Simulation summary

rhombohedral PTO (PbTiO$_3$) in R3m, no. 160, (0001)-oriented surface / DFT-r2SCAN (remark: may be polar) / surface energy σ: 1.03 J m⁻²
Cr2BeSi3 in P3112, (10-10) surface / DFT-r2SCAN / surface energy σ: 2.01 J m⁻²
cubic AlBeCu$_6$(110) surface in Fm$\bar{3}$m, no. 225 / DFT-r2SCAN / surface energy σ: 1.78 J m⁻²
orthorhombic gallium(III) selenide(130) surface / r²SCAN+rVV10 / surface energy σ: 0.49 J m⁻²
rhombohedral Ge$_3$Ir$_2$S$_3$(10$\bar{1}$1) surface in R$\bar{3}$, no. 148 / r²SCAN+rVV10 (remark: may be polar) / surface energy σ: 1.40 J m⁻²
C40 titanium disilicide(11$\bar{2}$0) surface in P6$_2$22, no. 180 / DFT-r2SCAN / surface energy σ: 1.86 J m⁻²
cubic Bi$_2$CSr$_6$(100) surface in Fm$\bar{3}$m, no. 225 / DFT-r2SCAN / surface energy σ: 0.53 J m⁻²
trigonal AgAl$_4$Zn$_7$(01$\bar{1}$4) surface in P$\bar{3}$m1, no. 164 / DFT-r2SCAN / surface energy σ: 0.69 J m⁻²
cubic Rb2LiSbF6 in Fm-3m, (210) face / r²SCAN+rVV10 / surface energy σ: 0.28 J m⁻²
rhombohedral BiInSe$_3$(0001) surface in R3m, no. 160 / r²SCAN+rVV10 / surface energy σ: 0.16 J m⁻²
hexagonal Na$_3$Nb$_2$O$_6$Ta(0001) surface in P$\bar{6}$m2, no. 187 / DFT-r2SCAN (remark: may be polar) / surface energy σ: 1.08 J m⁻²
half-Heusler AuMgSn(211) surface in F$\bar{4}$3m, no. 216 / DFT-r2SCAN / surface energy σ: 0.96 J m⁻²
cubic YMnCo4 in F-43m, (311) face / DFT-r2SCAN / surface energy σ: 1.94 J m⁻²
La9Al5S21 in R3, (02-21) surface / DFT-r2SCAN / surface energy σ: 0.76 J m⁻²
cubic FGe$_4$In$_4$O$_{13}$(331) surface in F$\bar{4}$3m, no. 216 / r²SCAN+rVV10 / surface energy σ: 1.14 J m⁻²
L10 iron palladium(100) surface in P4/mmm, no. 123 / DFT-r2SCAN / surface energy σ: 1.94 J m⁻²
hexagonal B$_4$HfTi(10$\bar{1}$3) surface in P6/mmm, no. 191 / DFT-r2SCAN / surface energy σ: 3.49 J m⁻²
HfCuSi in Pnma, (013) surface / DFT-PBEsol / surface energy σ: 2.18 J m⁻²
orthorhombic BCoFe(311) surface in Fmmm, no. 69 / DFT-r2SCAN / surface energy σ: 2.56 J m⁻²
hexagonal As$_3$CNb$_4$(10$\bar{1}$2) surface in P6$_3$/mmc, no. 194 / DFT-r2SCAN / surface energy σ: 2.08 J m⁻²
rhombohedral As$_3$Ir$_4$Sb$_9$(11$\bar{2}$0) surface in R3, no. 146 / r²SCAN+rVV10 / surface energy σ: 1.35 J m⁻²
rhombohedral Bi$_2$ILaTe$_4$(01$\bar{1}$8) surface in R3m, no. 160 / r²SCAN+rVV10 / surface energy σ: 0.46 J m⁻²
cubic BaO$_6$RbWY(210) surface in F$\bar{4}$3m, no. 216 / DFT-r2SCAN / surface energy σ: 1.20 J m⁻²
Ba2Pd in P4/mmm, (110) surface / DFT-PBEsol / surface energy σ: 0.36 J m⁻²